We ran r2SCAN+rVV10 on the etch step (*Si)2(*SiH)Si(OH) + HF(g) → (*Si)2(*SiH)SiF + H2O(g) (HF replacing OH) on Si(100)-(2×1) with mixed OH/H termination, one OH and one H on every dimer, all OH on a common side of the row (1.18 nm² cell) (remark: this method missed its lab check on barriers) and found that its activation barrier relative to the adsorbed state is 0.86 eV, its ETS relative to the separated reactants is 0.13 eV and its reverse activation energy from the adsorbed products is 0.91 eV. When the reaction O-H* + MoOCl4 → O-MoCl4(OH)* on SiOCH, modeled as methylated amorphous SiO₂ with 2.8 Si-CH₃ and 1.4 OH per nm² (1.45 nm² cell) is calculated with optB88-vdW//r2SCAN+rVV10 (remark: r2SCAN+rVV10 missed its lab check on barriers; one patch of a glass that a learned potential made; the slab may have a lower form), the activation energy from the adsorbed state is 1.33 eV and the apparent activation energy relative to the separated reactants is 0.47 eV.